- Nb16CuPt (space group Cmmm), +2.4% biaxial strain in the (010) plane, other dimensions held: r2SCAN DOS near E_F (about ±0.4 eV) 1.015 states/eV per atom, ΔE vs. the undeformed cell 23.45 meV atom⁻¹, average of the two in-plane principal stresses (tension taken as positive) 8.332 GPa
- HfZr3Si8 (space group P-1): HSE12 DOS near E_F (about ±0.4 eV) 0.208 states/eV per atom
- Ni₃Pt₅Si₄ (space group C2): HSE06 DOS near E_F (about ±0.4 eV) 0.283 states/eV per atom
- Se₈Sn₃Ta (space group P3̄m1), cell parameters taken from TaSn₃S₈: r2SCAN+rVV10 DOS near E_F (about ±0.4 eV) 0.174 states/eV per atom
- Co₂FePt₅ (space group Imma): r2SCAN DOS near E_F (about ±0.4 eV) 0.698 states/eV per atom, spin polarization P close to the Fermi level -43.25 %, largest atomic spin magnetic moment 3.485 μB, relative energy E_rel (reference: Cmmm ordering) -12.20 meV atom⁻¹
- CaOs₄Sb₁₂ (space group Im3̄), cell parameters taken from CaFe₄Sb₁₂: r2SCAN DOS near E_F (about ±0.4 eV) 0.612 states/eV per atom
- MoN₃TaW (space group R3), +1.5% axial strain in the [0001] direction: OFR2 DOS near E_F (about ±0.4 eV) 0.435 states/eV per atom
- N₆Ta₅W₃ (space group C2/m): r2SCAN DOS near E_F (about ±0.4 eV) 0.377 states/eV per atom